Simulation summary

Calculations on CuPd(110) bonded to PbF2(111) (fluorite structure) with r²SCAN+rVV10 with HSE06 band edges yield an electron Schottky barrier of 2.67 eV. With r²SCAN+rVV10, we obtain for Pnma Sb2S3(100) with a P42/n Zr3Si(100) overlayer a shortest nearest-neighbor distance across the interface of 2.46 Å and a dipole-induced potential shift at the interface of -1.18 eV. With r²SCAN+rVV10 with HSE06 band edges, we obtain for the Fm-3m NaF(100)/I4/mmm SnF4(001) heterojunction a valence band step from SnF4 to NaF of 3.99 eV and a conduction band step from SnF4 to NaF of 7.29 eV. Calculations on C2/m Y2Si2O7(110) with a R-3m YOF(0001) overlayer with r²SCAN+rVV10 yield a work of separation per unit area of 1.27 J/m2, a shortest nearest-neighbor distance across the interface of 2.23 Å and a dipole-induced potential shift at the interface of 0.18 eV. With HSE06 with spin–orbit coupling, we obtain for the Al0.5Ga0.5N–Al0.9375Ga0.0625N heterointerface on AlN(0001) (remark: this method failed a lab check: barrier for holes) a valence band step from Al0.9375Ga0.0625N to Al0.5Ga0.5N of 0.428 eV. Calculations on the In0.25Ga0.75N–Al0.6875Ga0.3125N heterointerface on GaN(0001) with HSE06 with spin–orbit coupling yield a conduction band step from In0.25Ga0.75N to Al0.6875Ga0.3125N of 1.481 eV, a theoretical band gap Eg of In0.25Ga0.75N of 2.295 eV and a theoretical band gap Eg of Al0.6875Ga0.3125N of 4.447 eV. With r²SCAN+rVV10, we obtain for P63/mmc Re(0001) with a Pm-3m ScAl3(111) overlayer a work of separation per unit area of 3.96 J/m2, a shortest nearest-neighbor distance across the interface of 2.52 Å and a contact potential difference of -0.72 eV. With HSE06 with spin–orbit coupling, we obtain for GaN/In0.0625Al0.4375Ga0.5N on GaN(0001) (remark: this method failed a lab check: barrier for holes) a valence band step from In0.0625Al0.4375Ga0.5N to GaN of 0.287 eV. With DFT (r2SCAN), we obtain for In3La on amorphous HfO2 (remark: a learned potential made the glass; this method failed a lab check: effective work function on HfO₂) a gate electrode EWF of 3.425 eV. Calculations on Pbcn W2C(010) with a P6/mmm TaB2(0001) overlayer with r²SCAN+rVV10 yield a work of separation per unit area of 5.68 J/m2, a shortest nearest-neighbor distance across the interface of 2.16 Å and a contact potential difference of 0.17 eV. Calculations on I-42d CdSnAs2(110) with an I4/mcm Mo5Si3(110) overlayer with r²SCAN+rVV10 (remark: this method failed a lab check: work of separation) yield a work of separation per unit area of 2.50 J/m2. With r²SCAN+rVV10, we obtain for P63/mmc Pt2Si3(0001) on P-3m1 HfSe2(0001) a shortest nearest-neighbor distance across the interface of 2.44 Å and a dipole-induced potential shift at the interface of -1.15 eV. With r²SCAN+rVV10, we obtain for TiN(001) bonded to Pt2Si(100) (ThH2 structure) an interface separation energy of 1.97 J/m2, an adhesion work (no more than twice the surface energy of the metal) of 1.97 J/m2, a contact angle θ of 84 degrees and an interfacial distance of 2.07 Å. Calculations on the Pm-3m CsPbCl3(110)/Pnma GeSe(001) heterojunction with r²SCAN+rVV10 with HSE06 band edges yield a valence band step from GeSe to CsPbCl3 of -0.74 eV. With r²SCAN with HSE06 band edges, we obtain for WC deposited on Si(001) (remark: this method failed its lab check) an electron Schottky barrier of 0.47 eV and a hole Schottky barrier of 0.65 eV. With r²SCAN+rVV10 with HSE06 band edges, we obtain for the I-42d AgAlTe2(110)/P21/c As2Se3(010) heterojunction a valence band step from As2Se3 to AgAlTe2 of 0.73 eV and a conduction band step from As2Se3 to AgAlTe2 of 0.73 eV. With DFT (r2SCAN), we obtain for interfacial Zr_Ti in Ti5Si3(10-11)/Si(001) (0.56×10¹⁴ cm⁻²) (remark: an idealized interface; this method failed its lab check) an electron Schottky barrier height shift, doped minus undoped of -0.02 eV. With r²SCAN+rVV10, we obtain for Fd-3m Ge(100) on R-3m KLaTe2(01-12) a work of separation per unit area of 1.01 J/m2, a shortest nearest-neighbor distance across the interface of 2.62 Å and a dipole-induced potential shift at the interface of -0.05 eV. With r²SCAN+rVV10, we obtain for Os(0001) on AlF3(10−10) (rhombohedral trifluoride structure) (remark: this method failed a lab check: a work of adhesion's change between two substrates) an interface separation energy of 0.25 J/m2, an adhesion work (no more than twice the surface energy of the metal) of 0.25 J/m2 and a contact angle θ of 159 degrees. Calculations on the In0.0625Al0.9375N–Al0.3125Ga0.6875N heterointerface on AlN(10−10) with HSE06 with spin–orbit coupling yield a conduction band step from In0.0625Al0.9375N to Al0.3125Ga0.6875N of -0.480 eV, a theoretical band gap Eg of In0.0625Al0.9375N of 5.039 eV and a theoretical band gap Eg of Al0.3125Ga0.6875N of 4.087 eV. With r²SCAN+rVV10 with HSE06 band edges, we obtain for an In2Se3-oct/SiH heterobilayer (remark: unreliable, as it has next to no gap; this method failed a lab check: barrier for holes) a valence band step from In2Se3-oct to SiH of 1.179 eV. With r²SCAN+rVV10 with HSE06 band edges, we obtain for the R-3m AgScO2(01-12)/Pc Ag2ZnSiS4(010) heterojunction a valence band step from Ag2ZnSiS4 to AgScO2 of -0.48 eV and a conduction band step from Ag2ZnSiS4 to AgScO2 of 0.06 eV. Calculations on CoSn2 on α-Ga2O3(0001) with DFT (r2SCAN) yield an interface energy of 1.12 J/m2. With DFT (r2SCAN), we obtain for a-Si0.8Al0.2O1.9 on a 1L MoTe2 substrate (remark: a learned potential made the glass; this method failed its lab check) a dielectric film density of 2.261 g/cm³ and an electronic contribution to the insulator's dielectric constant of 2.173.